Q: What does DFT-r2SCAN give for rhombohedral Sn3TiAg4Te8 in No. 166 (remark: the magnetic order is undecided)?
A: The total magnetic moment per atom is 0.05 Bohr magnetons per atom.

Task: estimate the DFT-r2SCAN result for rhombohedral Al7Ta4U2 in No. 166.
Answer: total magnetic moment per atom 0.00 Bohr magnetons per atom

Task: estimate the r2SCAN+rVV10 result for monoclinic TcPb6KS24 in No. 6 (remark: the magnetic order is undecided).
Answer: total magnetic moment per atom 0.12 Bohr magnetons per atom

Q: What does r2SCAN+rVV10 give for monoclinic Na2H4TeO6 in No. 12?
A: The total magnetic moment per atom is 0.00 Bohr magnetons per atom.

Task: estimate the DFT-PBEsol result for tetragonal SnGe2S5 in No. 92.
Answer: total magnetic moment per atom 0.00 Bohr magnetons per atom

Q: What does DFT-r2SCAN give for orthorhombic Ta2ZrC in No. 65?
A: The total magnetic moment per atom is 0.00 Bohr magnetons per atom.

Q: What does DFT-r2SCAN give for Er2OsPt in Fm-3m (remark: 4f moments left out)?
A: The total magnetic moment per atom is 0.00 Bohr magnetons per atom.

Q: What does DFT-HSE06 give for monoclinic Li10MgP4O16 in No. 6?
A: The total magnetic moment per atom is 0.00 Bohr magnetons per atom.

Q: What does DFT-r2SCAN give for orthorhombic AuNiCa2 in No. 59?
A: The total magnetic moment per atom is 0.00 Bohr magnetons per atom.

Task: estimate the DFT-r2SCAN result for Ta2SiB2 in Pmmn.
Answer: total magnetic moment per atom 0.00 Bohr magnetons per atom

Q: What does DFT-r2SCAN give for monoclinic Mg3Ca2H2Si2O8 in No. 14?
A: The total magnetic moment per atom is 0.00 Bohr magnetons per atom.

Task: estimate the DFT-r2SCAN result for NaTa7W10Sb2 in P4/mmm.
Answer: total magnetic moment per atom 0.00 Bohr magnetons per atom

Task: estimate the DFT-r2SCAN result for ZrNbCAs in P-6m2.
Answer: total magnetic moment per atom 0.00 Bohr magnetons per atom

Q: What does r2SCAN+rVV10 give for tetragonal SnIn2ZnN4 in No. 82?
A: The total magnetic moment per atom is 0.00 Bohr magnetons per atom.

Task: estimate the DFT-r2SCAN result for orthorhombic Co20CsAs6 in No. 65 (remark: the magnetic order is undecided).
Answer: total magnetic moment per atom 0.98 Bohr magnetons per atom

Q: What does r2SCANh give for cubic WSc6N8 in No. 225?
A: The total magnetic moment per atom is 0.00 Bohr magnetons per atom.

Q: What does DFT-r2SCAN give for tetragonal Cd11La in No. 141?
A: The total magnetic moment per atom is 0.00 Bohr magnetons per atom.

Task: estimate the DFT-r2SCAN result for tetragonal In2Ba3O5Cl2 in No. 139.
Answer: total magnetic moment per atom 0.00 Bohr magnetons per atom

Task: estimate the r2SCAN+rVV10 result for Hf16Ta2CdGa4C12Bi4 in P2/m.
Answer: total magnetic moment per atom 0.00 Bohr magnetons per atom

Q: What does DFT-r2SCAN give for triclinic U2Tl7KO10 in No. 1?
A: The total magnetic moment per atom is 0.00 Bohr magnetons per atom.

Task: estimate the r2SCAN+rVV10 result for CuInUS3 in Cmcm (remark: the magnetic order is undecided).
Answer: total magnetic moment per atom 0.33 Bohr magnetons per atom

Task: estimate the DFT-r2SCAN result for KTiON in Pca21.
Answer: total magnetic moment per atom 0.00 Bohr magnetons per atom

Q: What does DFT-r2SCAN give for tetragonal PdRu3V8 in No. 123?
A: The total magnetic moment per atom is 0.22 Bohr magnetons per atom.

Q: What does DFT-r2SCAN give for orthorhombic Al4W29TiBaGe2B32 in No. 65?
A: The total magnetic moment per atom is 0.00 Bohr magnetons per atom.

Task: estimate the DFT-r2SCAN result for Ni2AuSn4 in R-3m.
Answer: total magnetic moment per atom 0.00 Bohr magnetons per atom

Q: What does DFT-r2SCAN give for hexagonal Sn2GaIr6B3 in No. 189?
A: The total magnetic moment per atom is 0.00 Bohr magnetons per atom.

Task: estimate the r2SCAN+rVV10 result for rhombohedral Mg2Ba6Sb2Te5 in No. 166.
Answer: total magnetic moment per atom 0.00 Bohr magnetons per atom

Q: What does DFT-r2SCAN give for tetragonal ZnCdMg2S4 in No. 121?
A: The total magnetic moment per atom is 0.00 Bohr magnetons per atom.

Q: What does DFT-r2SCAN give for orthorhombic Pt4La3 in No. 71?
A: The total magnetic moment per atom is 0.00 Bohr magnetons per atom.

Q: What does DFT-HSE06 give for monoclinic InBi2Y5S12 in No. 15?
A: The total magnetic moment per atom is 0.00 Bohr magnetons per atom.

Q: What does DFT-PBEsol give for rhombohedral Dy2O3 in No. 166 (remark: 4f moments left out)?
A: The total magnetic moment per atom is 0.00 Bohr magnetons per atom.

Q: What does DFT-PBEsol give for orthorhombic NiTaP in No. 62?
A: The total magnetic moment per atom is 0.00 Bohr magnetons per atom.